{"compound": "bare TiN(100) versus amorphous SiO2 with 4.1 OH per nm²", "system": "initial uptake of (2,4-dimethylpentadienyl)(ethylcyclopentadienyl)ruthenium after the inhibitor butanal (100 Pa; a layer with a one-molecule gap in each cell wherever it stays), precursor at 10 Pa", "method": "transition-state theory on optB88-vdW//r²SCAN+rVV10 (no better than guessing on published processes)", "remark": "r2SCAN+rVV10 missed its lab check on sticking probabilities; first steps on ideal surfaces, not a film's selectivity; one patch of a glass that a learned potential made; the slab has a lower form; this approach missed its lab check on selectivity; uptake on SiO2 is rough; uptake on TiN(100) may be too low", "decades of uptake selectivity, TiN(100) over SiO2, at 250 °C": -39.4, "decades of uptake selectivity, TiN(100) over SiO2, at 350 °C": -34.1}